| compound | system | method | remark | Bader charge of the attacked Sr [e] | Bader charge of the leaving O [e] | Bader charge of the molecule's O [e] | Bader charge of the transferred H [e] |
|---|---|---|---|---|---|---|---|
| SrTiO3 (amorphous) | reaction Sr-O + H2O → Sr-OH + H-O of one molecule with one Sr-O bond, at one 2.59 Å bond picked as typical, with the attacked Sr bonded to 7 O, and the leaving O to 1 Ti and 3 Sr at angles of 89°, 97° and 110° to the bond, in the product | r²SCAN+rVV10 | a learned potential made the glass; other bonds change too; the attacked bond doesn't fully break | 1.62 | -1.36 | -1.32 | 0.63 |